Computed values

Q: What does r2SCAN give for interstitially incorporated Ta in amorphous W₅₀Si₂₀N₃₀ (initial guess: largest voids, structure relaxed, mean across sites) (remark: a learned potential made the glass)?
A: The QB(Ta), relaxed site is 1.51 e, the Bader volume of Ta at its equilibrium site is 13.0 Å³, the local magnetic moment of Ta in the relaxed position is 0 μB and the first-neighbour distance of the Ta atom at its local energy minimum is 2.12 Å.

Q: What does DD-RSH-CAM give for Ba on Mo's site in 2H-MoTe2 [P63/mmc] (remark: this charge state isn't settled)?
A: The d_min(Ba–Te), q = 0 is 3.10 Å, the distance of the Ba atom from the lattice site, charge 0 is 0.11 Å, the d_min(Ba–Te), q = -1 is 3.09 Å, the distance of the Ba atom from the lattice site, charge -1 is 0.10 Å, the d_min(Ba–Te), q = -2 is 3.09 Å and the distance of the Ba atom from the lattice site, charge -2 is 0.06 Å.

Q: What does r2SCAN give for the Hf–Mg complex (Hf_Zr–Mg_Zr) in baddeleyite (zirconium oxide) (charge -2, atom: O with 2 Zr at 2.10 to 2.23 Å, 1 Hf at 2.17 Å and 1 Mg at 2.26 Å, 2.2 Å from the defect)?
A: The ground-state Bader charge of O is -1.38 e and the change in O Bader charge relative to the perfect crystal is -0.02 e.

Q: What does rev-vdW-DF2 give for atomic H on MeCp/Ir(211) (1.6 MeCp per nm²) (cell cross-section 1.82 nm^2) (remark: this method missed its lab check on clean surfaces; the clean surface's cell may differ in width)?
A: The weakening of adsorption relative to the clean surface (positive if weaker) is 0.01 eV.

Q: What does r²SCAN+rVV10 give for the reaction O-Si(SiCl3)Cl2* + H2O → O-SiCl2(OH)* + SiHCl3 (co-reactant's ligand exchange; following O-H* + Si2Cl6 → O-Si(SiCl3)Cl2* + HCl; the grafted Si is bonded to one O of the surface; SiCl3 = trichlorosilyl) on α-cristobalite SiO2(101) with 4.9 single silanols per nm² (1.63 nm² cell) (remark: other bonds change too)?
A: The vibrational zero-point contribution to the energy barrier from the adsorbed state is -0.11 eV, the ZPE correction to the TS energy (relative to separated reactants) is 0.00 eV and the reaction zero-point energy change ΔZPE (infinitely separated reactants to infinitely separated products) is 0.02 eV.

Q: What does ωB97M-V/C-PCM//B3LYP-D4 give for the cleavage of the Si-N bond in Si(NH₂)₂(OH)-NHSiH₃ (a Si3N4 model cluster) by aqueous F⁻ (with 2 extra explicit water molecules and 1 M etchant, via an associative route other than the lowest route identified) (remark: this method missed its lab check; ωB97M-V's Si-N barriers are far below those from measured etch rates)?
A: The Gibbs free energy barrier at 25 °C (largest rise from the reactants or any preceding minimum) is 67.6 kJ/mol.

Task: estimate the r²SCAN+rVV10 result for nonpolar orthorhombic Pbcn HfO₂ co-doped with 3.12% Y on the cation sublattice and 1.56% H on the anion sublattice (fully relaxed Hf₃₁YO₆₃H supercell, one special quasi-random structure) (remark: not checked against measurements).
Answer: energy relative to the polar o-phase (Pca2_1) 75.2 meV per formula unit

Task: estimate the r²SCAN ΔSCF result for Be on C's site next to N on C's site in C [Fd-3m] (charge -1, atom: Be with 3 C at 1.64 Å and 1 N at 1.65 Å, part of the defect) (remark: such values missed their lab check, which had only other elements; one k-point can split like atoms by about 0.3 eV).
Answer: Be 1s core-level shift with respect to Be_C in the -2 charge state 1.98 eV

Task: estimate the RPBE at r²SCAN's lattice result for an Al-on-Zn substitution (Al_Zn) in wurtzite zinc(II) oxide (charge state +1, C_3v symmetry).
Answer: ⟨d(Al–O)⟩ over 4 O neighbors of the defect Al 1.791 Å

Task: estimate the r²SCAN+rVV10//rev-vdW-DF2 result for C₂H₅ overlayer on RuAl(110) with both Al and Ru exposed (cell cross-section 1.01 nm^2) (remark: not checked against measurements; the slab's lower magnetic state isn't used).
Answer: ΔEf per adsorbate at 7.9 nm^-2 vs. CH₄(g) and H₂(g), mean 1.38 eV and ΔEf per adsorbate at 8.9 nm^-2 vs. CH₄(g) and H₂(g), mean 1.66 eV

Q: What does r²SCAN ΔSCF on r²SCAN+rVV10 geometries give for a surface Al atom (bonded to 5 O, and to N of the adsorbate; 1.6 Å below the adsorbate-free surface's top heavy atom) beside intact adsorbed aniline on OH-terminated α-Al₂O₃(11̄02) with terminal and bridging OH densities of 4.1 and 4.1 nm⁻², respectively (surface coverage 0.82 nm⁻²) (remark: its calibration, in a metal, may not carry over)?
A: The Al 2p3/2 core-level binding energy (CLBE, from the surface's pre-adsorption vacuum level, aligned to one measured peak) is 79.00 eV.

Task: estimate the harmonic transition-state theory on r²SCAN+rVV10//rev-vdW-DF2 result for the formation of Mo(NH)(PF₃)₃* and PF₃* from Mo(NH)(PF₃)₄* on the Mo/N-terminated (001) facet of β-phase Mo₂N (remark: the same calculation in rev-vdW-DF2 missed its lab check on barriers; further bonds break past the saddle).
Answer: log10 of the backward rate constant in site⁻¹ s⁻¹ at 300 °C and unit coverages 8.7

Task: estimate the PBEsol (partly with r²SCAN force constants) + T-matrix result for a Hf-on-Al substitution (Hf_Al) in zinc-blende aluminum arsenide [F4̄3m] (in the q = +1 charge state) (remark: not checked against measurements; the defect's scattering is probably a little low; a charged defect's resonance can depend on the cell's size).
Answer: lowest resonance frequency in phonon scattering from the phase shifts, including broad resonances 1.6 THz

Task: estimate the HISS result for a Zn-on-Sn substitution (Zn_Sn) in rutile stannic oxide [P4₂/mnm] (total magnetization (μB): 2 for q = 0, 1 for q = -1) (remark: the same atoms are lower as another defect; this method missed its lab check).
Answer: trap level Et − Ev (0/-) 1.70 eV and trap depth Ec − Et (0/-) 2.35 eV

Task: estimate the RPBE-D3//r²SCAN+rVV10 result for acetic acid adsorbed on bare amorphous HfO2 (undissociated, 0.84 molecules/nm²) (remark: not checked against measurements; one small patch, and a learned potential made the glass; at best metastable, as a reacted form is lower in r2SCAN+rVV10).
Answer: ΔE_ads (negative means binding) -1.46 eV

Task: estimate the r²SCAN on r²SCAN+rVV10 geometries result for a surface O atom (bonded to H and 3 In; donating an H bond to F; 0.9 Å below the adsorbate-free surface's top heavy atom) beside reacted HF (split into F (on In) and H (on O)) on hydroxyl-terminated bixbyite In₂O₃(111) with 3.4 bridging OH groups per square nanometer (surface coverage 0.56 nm⁻²) (remark: other products may be lower).
Answer: ground-state Bader charge of O -1.31 e and Bader atomic charge q(O) in the core-hole final state, hole charge counted -0.86 e

Task: estimate the HSE06 result for the Ge–N complex (Ge_Ga–Nᵢ) in α-gallium(III) nitride (charge +1, spin 1/2, about C1 symmetry, nucleus: N with 4 Ga at 1.93 to 1.96 Å, 2.82 Å from the atom with the most spin).
Answer: ¹⁴N isotropic hyperfine coupling constant 8.18 MHz, axial part b of the ¹⁴N hyperfine interaction (A∥ = a_iso + 2b) 1.97 MHz, e²Qq/h (¹⁴N) 0.47 MHz, ηQ 0.81, spin density integrated over the atom's Voronoi cell 0.036 electrons and integrated s spin density inside the atomic PAW sphere 0.003 electrons

Q: What does rev-vdW-DF2 give for an ordered monolayer of the carboxylic acid C12H24O3 (R-COOH → RCOO* + ½ H2, R = 11-hydroxyundecyl) on bare Ni(111) (5.5 molecules per nm², 2 per cell) (remark: this kind of calculation missed its lab check; such tilts were far too large)?
A: The mean chain tilt from the substrate normal is 24 deg.

Q: What does HSE06 ΔSCF on r²SCAN+rVV10 geometries give for a Cl atom (bonded to 2 La of the surface) of reacted Si2Cl6 (split into Cl4Si2 (on La and O) and 2 × Cl (on La)) on clean h-La₂O₃(0001) surface (surface coverage 0.83 nm⁻²) (remark: its lab check passed, but had no case like this; other products may be lower; a little less sure, as it converged slowly)?
A: The Cl 2p3/2 core-level binding energy (CLBE, from the surface's pre-adsorption vacuum level, aligned to one measured peak) is 202.18 eV.

Q: What does RPBE give for W at the coincidence-site interface joining Rh(111) to TiN(001) (solute coverage 1 atom per 1.00 nm², 16:11 coincidence cell, 4.3° rotation, TiN strained 2.4% and -0.8%) (remark: not checked against measurements; an idealized interface, with no sites tried inside the TiN)?
A: The lowest segregation energy, referenced to a substitutional site in bulk Rh (negative values favour segregation) is -0.13 eV.

Task: estimate the RPBE on r²SCAN geometries result for Cu migration by the vacancy mechanism in Ni2Si [Pnma] (on Ni's site, paired with a vacancy of Ni, axes b < a < c) (remark: not checked against measurements; activation energies built on it missed their lab check).
Answer: activation energy for migration in the [010] direction 1.05 eV, in-plane (100) migration barrier, upper bound 1.16 eV, upper limit on the migration energy for diffusion in all three dimensions 1.27 eV and highest saddle-point energy for solute jumps, relative to the most stable solute–vacancy pair 1.05 eV

Q: What does r2SCAN give for a Zn atom (bonded to 4 O at 1.92 to 2.02 Å) in In-Ga-Zn oxide (amorphous, 1:3:6 metal atomic ratio) (pristine structure from quench run 7) (remark: such values missed their lab check; a learned potential made the glass)?
A: The ⁶⁷Zn quadrupolar coupling constant C_Q is 9.2 MHz and the asymmetry parameter η of the electric field gradient tensor is 0.70.

Q: What does r²SCAN ΔSCF give for an O atom (of a hydroxyl; neighbours Zn at 2.01 Å (which has 4 O), Ga at 2.01 Å (5 O); H at 0.966 Å; 0.97 Å from the defect) at interstitial H (charge +1; as a hydroxyl; nearest metals Ga at 2.4 Å, Ga at 2.4 Å, Zn at 2.4 Å, Ga at 2.8 Å and Zn at 3.1 Å) in In-Ga-Zn oxide (amorphous, 1:4:1 metal atomic ratio) (remark: a learned potential made the glass; without the cell's charged background, about 0.2 eV higher per unit of positive charge)?
A: The O 1s core-level shift (CLS) from the mean O binding energy in the pristine film is 1.58 eV.

Task: estimate the r2SCAN result for an O atom (bonded to 4 Zn at 1.93 to 1.99 Å) in a-InZnO (In:Zn = 1:5) (pristine structure from quench run 6) (remark: such values missed their lab check; a learned potential made the glass).
Answer: ¹⁷O NMR quadrupolar coupling parameter C_Q 3.54 MHz and asymmetry parameter η of the electric field gradient tensor 0.54

Task: estimate the r2SCAN result for Mo hopping between interstitial positions in hafnium orthosilicate (HfSiO₄) [I4₁/amd] (path: the lowest for long-range travel along one line, charge +2) (remark: the supercell may bias an open shell's anisotropy; not checked against measurements).
Answer: Em(ΔV/V0 = -1.5%, hydrostatic strain) 1.137 eV, Em(ΔV/V0 = +1.5%, hydrostatic strain) 1.014 eV, diffusion barrier at -2% equibiaxial strain in the (001) plane 1.338 eV, diffusion barrier at +2% equibiaxial strain in the (001) plane 0.787 eV, activation energy for migration in the most favorable orientation, uniaxially stressed along [100] to -1% strain 1.196 eV and activation energy for migration in the most favorable orientation, uniaxially stressed along [100] to +1% strain 1.060 eV

Q: What does ωB97X-D3(BJ) give for the transition state of the gas-phase oxygen transfer CoCl2 + N2O → CoOCl2 + N2 (quartet path)?
A: The interatomic distance R(N-O) of the cleaving bond is 1.63 Å, the Mayer bond order for the N-O bond being cleaved is 0.49, the incipient Co–O bond distance is 1.77 Å and the Mayer bond order (MBO) of the Co–O bond being formed is 0.96.

Task: estimate the B3LYP-D4/C-PCM result for the first intermediate in the aqueous oxidation of the Si-Ge bond of Si(OH)2-Ge on an edge of a ten-atom cage cut from silicon and capped with H, as on a (100) face, with Si elsewhere (a cluster model of SiGe) by H2O2 (3 further explicit waters, etchant at 1 mol/L, multistep oxidation; at this point: adduct).
Answer: silicon–germanium separation along the bond to the leaving group 2.533 Å

Task: estimate the HSE06 result for an As interstitial defect (Asᵢ) in w-aluminum nitride (charge state q = 0, spin S = 1/2).
Answer: nearest-neighbor As–N distance 1.80 Å, k_stretch(As–N) for the nearest N 24.4 eV/Å², nearest-neighbor As–Al distance 2.23 Å, k_stretch(As–Al) for the nearest Al 15.8 eV/Å², separation of arsenic from its 2nd nearest neighbouring aluminum atom 2.26 Å and bond-stretching force constant between arsenic and its 2nd closest aluminum atom 13.0 eV/Å²

Q: What does binary-encounter-Bethe (BEB) theory on G0W0 levels//ωB97X-D3(BJ) give for gaseous PEt2 (name: diethylphosphorus) (remark: not checked against measurements)?
A: The total ionization cross section at an incident electron energy of 70 eV is 16.3 Å², the total ionization cross section at an incident electron energy of 100 eV is 15.5 Å², the total ionization cross section at an incident electron energy of 200 eV is 11.9 Å², the total ionization cross section at an incident electron energy of 500 eV is 6.81 Å² and the total ionization cross section at an incident electron energy of 1000 eV is 4.08 Å².

Q: What does TASK on r²SCAN geometries give for GaSb (F-43m) with Be on 6.25% of the Ga sites (1.1×10²¹ cm⁻³) (periodic array of neutral dopants, at the undoped r2SCAN+rVV10 lattice, no spin-orbit coupling) (remark: not checked against measurements)?
A: The valence band maximum relative to the Fermi level in the undoped crystal with the same hole density and a uniform neutralising background is 0.413 eV.

Task: estimate the r2SCAN result for Si on Hf's site with added H near the interface of amorphous HfO2 on amorphous InGaZnO4 (2.6 Å into the amorphous HfO2 from interface 1) (remark: one site in one model; includes a wider rearrangement of the stack; involves a charge at which the stack's own anions bond to each other; its depth differs with its charge; the same calculation in HSE06 missed its lab check).
Answer: Fermi level above the amorphous InGaZnO₄ VBM at which charge states +3 and +1 have equal formation energy 0.56 eV

Q: What does HSE06 on r²SCAN geometries give for an O atom (bonded to 4 Zn; to 5 Zn without the defect; 3.94 Å from the defect) at interstitial H (charge -1; as a hydroxyl; nearest metals Zn at 2.4 Å, Zn at 2.5 Å, Zn at 2.5 Å, Zn at 2.8 Å and Zn at 3.1 Å) in a-GaZnO (Ga:Zn = 1:5) (remark: such values missed their lab check; a learned potential made the glass; it may ionize in a larger cell; metals trap two of the electrons, and in HSE06 such forms are almost never as stable as charge +1; the sign means little, as η is near 1)?
A: The ¹⁷O NMR quadrupolar coupling parameter C_Q is 3.56 MHz.